r²SCAN gives V5C2 (C2/c) a net magnetic moment of 0.00 μB per atom.
r²SCAN predicts that AlI3Cl6 (P-1) has a bulk modulus of 4 GPa.
r²SCAN predicts that a (10-1) slab of TiTa5C3 (titanium tantalum carbide) (C2/m) has a surface energy of 2.88 J/m².
r²SCAN predicts that the Mg-Au compound Mg5Au2 (Ibam) has a bulk modulus of 66 GPa.